First-principles data

formula  space group  functional  result
Cu3 Pd3 Ti2  No. 155  r2SCAN  nearest neighbours (Pd–Cu) 2.42 Å; nearest neighbours (Ti–Cu) 2.65 Å
Al1 Ir4 Si3 Sr2  No. 115  r2SCAN  nearest neighbours (Ir–Si) 2.42 Å; nearest neighbours (Ir–Al) 2.48 Å; nearest neighbours (Sr–Ir) 3.19 Å
CrCm₆Ge₂S₁₄  No. 1  r2SCAN  nearest neighbours (Ge–S) 2.18 Å; nearest neighbours (Cr–S) 2.48 Å; nearest neighbours (Cm–S) 2.74 Å
Ba1 Te4 Th1  No. 12  r2SCAN+rVV10  nearest neighbours (Te–Te) 2.78 Å; nearest neighbours (Th–Te) 3.19 Å; nearest neighbours (Ba–Te) 3.51 Å
Ca1 Ga4 Pt6  No. 187  r2SCAN  nearest neighbours (Pt–Ga) 2.50 Å; nearest neighbours (Ca–Ga) 3.16 Å
K2 O14 Se2 U3  No. 2  r2SCAN  nearest neighbours (Se–O) 1.70 Å; nearest neighbours (U–O) 1.80 Å; nearest neighbours (K–O) 2.76 Å
Ag2HgGeF8  P2/m  r2SCAN  nearest neighbours (Ge–F) 1.80 Å; nearest neighbours (Hg–F) 2.03 Å; nearest neighbours (Ag–F) 2.43 Å
MnInHfS3  Cmcm  r2SCAN  nearest neighbours (Mn–S) 2.38 Å; nearest neighbours (Hf–S) 2.54 Å; nearest neighbours (In–S) 3.02 Å
Ag1 Ga3 Sr3  No. 12  r2SCAN  nearest neighbours (Ga–Ga) 2.48 Å; nearest neighbours (Ag–Ga) 2.73 Å; nearest neighbours (Sr–Ga) 3.28 Å; nearest neighbours (Sr–Ag) 3.32 Å
Ba3Rh4Zn4  I-43m  r2SCAN  nearest neighbours (Rh–Zn) 2.52 Å; nearest neighbours (Ba–Zn) 3.24 Å
Ti1 V1 W1  No. 156  r2SCAN  nearest neighbours (V–W) 2.65 Å; nearest neighbours (Ti–W) 2.72 Å
Ge2 Sc6 Sn1 Te3  No. 12  r2SCAN  nearest neighbours (Sc–Ge) 2.73 Å; nearest neighbours (Sc–Sn) 2.86 Å; nearest neighbours (Sc–Te) 2.93 Å